Computed values

tetragonal LiBa$_4$CuC$_2$O$_{10}$ (I$\bar{4}$2m) / r2SCAN+D3(BJ) (remark: doubtful: it includes the strain energy of another functional's geometry) / formation energy: -2.4 eV per atom
tetragonal Rb$_2$TeBr$_6$ (I4/m) / r2SCAN+D3(BJ)-ATM (remark: doubtful: it includes the strain energy of another functional's geometry) / formation energy: -1.4 eV per atom
tetragonal BaRuCoAs$_2$ (I$\bar{4}$m2) / HSE06 / formation energy: -0.7 eV per atom
ScInAl2N4 (P2/m) / PBEsol / formation energy: -1.1 eV per atom
orthorhombic LaGaOS$_2$ (Pca2$_1$) / r2SCAN+D3(BJ)-ATM (remark: doubtful: it includes the strain energy of another functional's geometry) / formation energy: -2.2 eV per atom
trigonal NaInTiF$_6$ (P312) / PBEsol / formation energy: -2.9 eV per atom
Zr2Ti2GeSi (P4mm) / vdW-DF-cx / formation energy: -0.8 eV per atom
NbLiCu4 (F-43m) / optB86b-vdW / formation energy: 0.1 eV per atom
Cs3Rb3Au4I2 (C2/m) / r²SCAN / formation energy: -0.8 eV per atom
trigonal YCu$_3$Sb$_2$ (P$\bar{3}$m1) / PBEsol / formation energy: -0.3 eV per atom
Ba2HgIn (Fm-3m) / r2SCAN+D4 / formation energy: -0.6 eV per atom
Hg2CuTi-type Ti$_2$CoAl / LDA / formation energy: -0.3 eV per atom
trigonal MgHg$_2$Zn$_3$Te$_6$ (P3m1) / MACE-MPA-0+D3(BJ) (machine-learned potential) / formation energy: -0.3 eV per atom
tetragonal ordered K$_{0.5}$Na$_{0.5}$MgAs (P4mm) / r²SCAN / formation energy: -0.8 eV per atom
AlWCN (P3m1) / PET-OMat-S (machine-learned potential) / formation energy: -0.3 eV per atom
CdHgZnSe3 (Imm2) / PBEsol / formation energy: -0.5 eV per atom
V$_2$CP MAX phase / r²SCAN / formation energy: -0.8 eV per atom
cubic Ni$_4$GaGe$_3$ (Im$\bar{3}$m) / r²SCAN / formation energy: -0.1 eV per atom
monoclinic SrAlSiO$_4$F (C2/c) / r²SCAN / formation energy: -3.4 eV per atom
rhombohedral YCd$_2$SbO$_6$ (R3) / LDA / formation energy: -2.1 eV per atom
monoclinic Ba$_8$P$_4$SO (C2/m) / r²SCAN / formation energy: -1.5 eV per atom
hexagonal BiCuO$_2$ (P6$_3$/mmc) / MS2 (remark: doubtful: it includes the strain energy of another functional's geometry) / formation energy: -0.7 eV per atom
orthorhombic TaVGa$_2$ (Amm2) / MS-PBEl / formation energy: -0.2 eV per atom
Sr2Au (I4/mcm) / r²SCAN / formation energy: -0.5 eV per atom
cubic Ba$_2$CrNbO$_6$ (Fm$\bar{3}$m) / LAK (remark: not the ground state; doubtful: it includes the strain energy of another functional's geometry) / formation energy: -3.1 eV per atom
trigonal CaMg$_2$AsBi (P3m1) / PET-MAD-S 1.6 (machine-learned potential) / formation energy: -0.9 eV per atom
TiIrGe (P63/mmc) / r2SCAN+D3(BJ)+SOC / formation energy: -0.7 eV per atom
trigonal LaAuZnAs$_2$ (P3m1) / r²SCAN / formation energy: -0.8 eV per atom
LaNiGa3 (I4mm) / AM05 / formation energy: -0.7 eV per atom
trigonal Ga$_2$Al$_2$AsBi$_3$ (P3m1) / r2SCAN+SOC / formation energy: 0.0 eV per atom
cubic W$_3$V (Fm$\bar{3}$m) / PET-OMat-S (machine-learned potential) / formation energy: -0.1 eV per atom
hexagonal ScPt$_2$Zn$_3$ (P6/mmm) / N12 / formation energy: -0.6 eV per atom